Pb3C2Ge in P3m1, under an applied pressure of 3 GPa | PBEsol+SOC | volume: 20.9 Å³/atom
BiAuTeSe in R3m | PBEsol | volume: 25.4 Å³/atom